First-principles data

r2SCAN run on intermetallic LaCuGa₃ in No. 42 finished: incompressibility = 86 GPa
rVV10 run on yttrium indium selenide YInSe₃ in No. 160 finished: incompressibility = 36 GPa